Formula & Symmetry & Case & Functional & Result \\
\hline
GeAl$_2$O$_4$ & Ama2, #40 & Si$_{Al}$ defect, 1 out of 12 & HSE & unit-cell parameter a 8.137 Å; b-axis length 9.635 Å; lattice constant c 4.983 Å; mean distance between the dopant and its 4 nearest neighbours 1.628 Å; change in average atomic volume 0.704 % \\
fergusonite lutetium orthoniobate & - & Au$_{Nb}$ defect, 1 out of 4 & HSE & unit-cell parameter a 6.851 Å; b-axis length 10.78 Å; lattice constant c 5.024 Å; mean distance between the dopant and its 4 nearest neighbours 1.974 Å; change in average atomic volume -0.011 % \\
ZrTaC2 & - & (010) film, about 9 Å thick & GGA-PBEsol & unit-cell parameter a 3.204 Å; b-axis length 6.438 Å; mean NN distance 2.187 Å; vertical distance between the top and bottom atoms 6.908 Å \\
Li2TlCl3 & P-4m2 & - & HSE & unit-cell parameter a 3.869 Å; lattice constant c 9.436 Å; density 3.815 g/cm3; mean NN distance 2.543 Å; average nearest-neighbor distance around Cl (CN = 2) 2.392 Å \\
Sr$_2$MoO$_5$ (strontium molybdenum oxide) & C2/m, #12 & Pb$_{Sr}$ defect (6-fold site), 1 out of 8 & HSE & unit-cell parameter a 12.74 Å; b-axis length 6.342 Å; lattice constant c 7.147 Å; mean distance between the dopant and its 6 nearest neighbours 2.718 Å; change in average atomic volume 1.353 % \\
Ta$_2$MoAlN$_2$ (tantalum molybdenum aluminum nitride) & P4/nmm, #129 & Fe$_{Al}$ defect, 1 out of 8 & r²SCAN & unit-cell parameter a 3.060 Å; lattice constant c 15.54 Å; mean separation between the doped site and its nearest neighbour (NN) 1.981 Å; change in average atomic volume -0.447 % \\
HfTa$_5$C$_6$ (hafnium tantalum carbide) & P4/mmm, #123 & - & r²SCAN & unit-cell parameter a 3.175 Å; lattice constant c 13.46 Å \\
ZrAuCu & P-6m2 & - & r²SCAN & unit-cell parameter a 4.468 Å; lattice constant c 2.940 Å; density 11.49 g/cm3; mean NN distance 2.700 Å; minimum nearest-neighbour distance 2.579 Å \\
scheelite-type BaWO4 & I41/a & Ni substituting for W, 1 in 8 & HSE & unit-cell parameter a 5.643 Å; lattice constant c 12.79 Å; mean distance between the dopant and its 4 nearest neighbours 1.722 Å; change in average atomic volume 0.058 % \\
Li3H3N2 & Pm & O substituting for N (4-fold site), 1 in 8 & r²SCAN & unit-cell parameter a 3.773 Å; b-axis length 3.402 Å; lattice constant c 5.299 Å; mean distance between the dopant and its 2 nearest neighbours 1.005 Å; change in average atomic volume 6.215 % \\
MgAs$_2$O$_6$ & P$\bar{3}$1m, #162 & - & r²SCAN & unit-cell parameter a 4.774 Å; lattice constant c 4.532 Å \\
alpha-copper indium selenide & - & Te$_{In}$ defect, 1 out of 8 & r²SCAN & unit-cell parameter a 5.826 Å; lattice constant c 11.71 Å; mean distance between the dopant and its 4 nearest neighbours 2.880 Å; change in average atomic volume 1.107 % \\